Simulation summary

Within HISS, K_Ba in BaZrSiO5 (space group C2/c) (1 of 4 replaced) is found to have a computed widest DOS gap near the Fermi level E_F of 5.568 eV, a computed energy gap between occupied and unoccupied states of 0.000 eV, a net spin magnetisation per cell of 1 Bohr magnetons and a largest atomic spin magnetic moment of 0.282 Bohr magnetons. Ta2AlO6(100) surface (space group P42/mnm) (9.3 Å thick) was studied in HSE03, where its computed direct band gap equals 1.584 eV. Within r2SCAN+SOC, Ru_Sc^{0} in ScTaRuIr (space group F-43m) (supercell size: 32 atoms) is found to have a density of states N(E) averaged over approximately E_F ± 0.4 eV of 0.644 states/eV per atom. The (100) surface of Sc3InN4 (space group I4/mmm) (4.5 Å film) was studied in DFT-HSE06, where its ionization potential equals 4.47 eV. Within DFT-r2SCAN, HgZn2S3 (space group P3m1) is found to have a m_h* (harmonic average over directions) of 0.385 m₀. Within r2SCAN-L, V_Pb^{0} (site 2 of 3) in Pb3CdSn3Te7 (space group P1) (28-atom supercell, referenced to the pure elements) (remark: doubtful: it includes the strain energy of another functional's geometry) is found to have an E_f of 1.33 eV. Ag3ScBi2 (space group C2/m) was studied in DFT (LDA) (remark: doubtful: the average over energy may be far from the value at the Fermi level itself, and can even change the other way), where its density of states N(E) averaged over approximately E_F ± 0.4 eV equals 0.359 states/eV per atom. Ti4Ir2Co(10-11) surface (space group R-3m) (10.9 Å thick) was studied in HISS, where its computed electronic band gap equals 0.00 eV.